First-principles data

Crystal & Symmetry & Theory & Formation energy [eV per atom] \\
\hline
CdZn$_2$S$_3$ & No. 9 & r2SCAN+rVV10 & -0.90 \\
hcp Ru & - & DFT-r2SCAN & 0.00 \\